First-principles data

We ran PET-OMat-S (machine-learned potential) on Na substituting for Ca in CaPtAl in P4/nmm (1 in 8) and found that its energy of substitution is 1.00 eV.
We ran PET-MAD-S 1.6 (machine-learned potential) on a S_B center in Ta₃B₂ in P4/mbm, tetragonal (1-in-12 replacement) and found that its energy of substitution is 0.46 eV.
We ran MACE-MPA-0+D3(BJ) (machine-learned potential) on a Pb_Sn center in HgSnS₂ in P3̄m1, trigonal (1-in-9 replacement) and found that its energy of substitution is 0.73 eV.
We ran MACE-MPA-0 (machine-learned potential) on a Pb_As center in PdAsO₄ in I4₁md, tetragonal (1-in-6 replacement) and found that its energy of substitution is 1.26 eV.
When a Ge_Al center (site 4 of 4) in Al₈Mg₃Ca in P3m1, trigonal (1-in-24 replacement) is calculated with LDA (remark: doubtful: it includes the strain energy of another functional's geometry), the energy of substitution is -0.07 eV.
We ran LDA on Zn substituting for B in Mg3BN3 in P4/mmm (1 in 8) (remark: doubtful: it includes the strain energy of another functional's geometry) and found that its energy of substitution is 2.37 eV.
When a Se_S center in ZnCu₂SiS₂Te₂ in Fmm2, orthorhombic (1-in-8 replacement) is calculated with r2SCAN+D4, the energy of substitution is 0.35 eV.
We ran vdW-DF-cx on a P_Te center (4-fold site) in Rh₃Te₈ in R3̄, rhombohedral (1-in-24 replacement) (remark: doubtful: it includes the strain energy of another functional's geometry) and found that its energy of substitution is 0.12 eV.
We ran PET-OMat-S (machine-learned potential) on a Ga_Sn center in SnLa₃O₃ in C2/m, monoclinic (1-in-4 replacement) and found that its energy of substitution is 0.84 eV.
When a Sb_Sn center (site 1 of 4) in ordered Sn₀.₂₅Si₀.₂₅Ge₀.₅ in P3m1, trigonal (1-in-12 replacement) is calculated with HSE06 (remark: doubtful: it includes the strain energy of another functional's geometry), the energy of substitution is 0.60 eV.
We ran r2SCAN on a Ga_Zn center (3-fold site) in Zn₃RhCa₃ in P1̄, triclinic (1-in-12 replacement) and found that its energy of substitution is -0.62 eV.
We ran MS0 on a Ge_As center (next to 4 Al) in Al₂Ga₃As₃Sb₂ in C2, monoclinic (1-in-9 replacement) (remark: doubtful: it includes the strain energy of another functional's geometry) and found that its energy of substitution is 1.70 eV.